[HSE12s] FePd₇ in Fm3̄m, neutral Fe-site vacancy, 32-atom simulation cell: DOS near E_F (about ±0.4 eV) = 0.447 states/eV per atom, spin polarization near the Fermi level = -68.83 %, net spin magnetic moment per cell = 22.3 μB, maximum site-projected spin moment = 4.058 μB
[r2SCAN meta-GGA] La3Au3Al5Ga in Cm: DOS near E_F (about ±0.4 eV) = 0.486 states/eV per atom, mixing enthalpy with respect to R3̄m LaAuGa₂ and R3̄m LaAuAl₂ = 0.167 meV per atom
[r2SCAN+rVV10] Mg₂FeCu₇In₂ in Pm, pair in the far arrangement: DOS near E_F (about ±0.4 eV) = 0.425 states/eV per atom, spin polarization near the Fermi level = -8.44 %, net spin magnetic moment per cell = 5.779 μB, maximum site-projected spin moment = 2.956 μB
[DFT (PBEsol)] Hf2TaNbCr2N6 in C2: DOS near E_F (about ±0.4 eV) = 0.427 states/eV per atom, spin polarization near the Fermi level = 0.33 %, Hill shear modulus = 141.2 GPa, isotropic Young's modulus in the Voigt–Reuss–Hill (VRH) scheme = 362.8 GPa, max. Γ phonon freq. (computed cell) = 682.8 cm-1, maximum site-projected spin moment = 1.984 μB
[rSCAN] Nb8Pd in I4/mmm: DOS near E_F (about ±0.4 eV) = 0.897 states/eV per atom
[r2SCAN+rVV10+SOC] La₈Ir₃Te₄Se in R3̄m: DOS near E_F (about ±0.4 eV) = 0.660 states/eV per atom
[DFT (PBEsol)] WMoSi₄C₆ in P3m1: DOS near E_F (about ±0.4 eV) = 0.320 states/eV per atom
[HSE06 hybrid DFT] Ba₃AlO₅ in I4/mcm, substitutional Cd on the Al site, sublattice concentration 1/8: DOS near E_F (about ±0.4 eV) = 0.599 states/eV per atom
[AM05] PdNiZn5 in P4/mmm: DOS near E_F (about ±0.4 eV) = 0.358 states/eV per atom
[DFT-LDA] Cu2AsSe2S in Cmc21: DOS near E_F (about ±0.4 eV) = 0.529 states/eV per atom
[r2SCAN meta-GGA] Ag₃CuCo₂Sn₂ in R3̄m: DOS near E_F (about ±0.4 eV) = 0.459 states/eV per atom
[revTPSS] YbPdPb in P-62m: DOS near E_F (about ±0.4 eV) = 0.450 states/eV per atom
[MN15-L] Ca₂Rh₃P in R3̄m, neutral antisite Ca on the Rh sublattice, 24-atom simulation cell: DOS near E_F (about ±0.4 eV) = 0.413 states/eV per atom
[DFT (PBEsol)] Au₄GeSb₃ in Pm3̄m, neutral antisite Ge on the Au sublattice (next to 6 Sb), 32-atom simulation cell (remark: doubtful): DOS near E_F (about ±0.4 eV) = 0.468 states/eV per atom
[r2SCAN+SOC] α-Cr: DOS near E_F (about ±0.4 eV) = 0.669 states/eV per atom
[r2SCAN+rVV10+SOC] Ta₂Se in P4/nmm: DOS near E_F (about ±0.4 eV) = 0.531 states/eV per atom
[DFT (PBEsol)] Zr₅AlSn₂ in C2/c, neutral Zr self-interstitial, 32-atom simulation cell: DOS near E_F (about ±0.4 eV) = 0.826 states/eV per atom
[rVV10] Mo₂VSnS₈ in P3m1, neutral Mo-site vacancy (site 2 of 2), 36-atom simulation cell: DOS near E_F (about ±0.4 eV) = 0.259 states/eV per atom, spin polarization near the Fermi level = -19.28 %, net spin magnetic moment per cell = 2.594 μB, maximum site-projected spin moment = 0.834 μB
[HSE06 hybrid DFT] Nb₁₀Si₇ in P3̄1m, neutral Si-site vacancy (6-fold site), 34-atom simulation cell (remark: doubtful: the average over energy may be far from the value at the Fermi level itself, and can even change the other way): DOS near E_F (about ±0.4 eV) = 0.450 states/eV per atom
[DFT-LDA] Rh₆B₂Sn₃Bi₂ in P6̄2m: DOS near E_F (about ±0.4 eV) = 0.439 states/eV per atom
[AM05] ZrTaIr2 in P4/mmm: DOS near E_F (about ±0.4 eV) = 0.735 states/eV per atom
[DFT (PBEsol)] AgZnGa in P3m1, Ge substituting for Ga, 1 in 9 (remark: doubtful): DOS near E_F (about ±0.4 eV) = 0.336 states/eV per atom
[r2SCAN+SOC] V₂MoAl in P4₂/mmc, substitutional W on the Mo site, 12.5% W substitution: DOS near E_F (about ±0.4 eV) = 1.115 states/eV per atom
[vdW-DF2] Mn5Si3-type Y₅Si₃, substitutional Ti on the Y site (15-fold site), sublattice concentration 1/20: DOS near E_F (about ±0.4 eV) = 0.682 states/eV per atom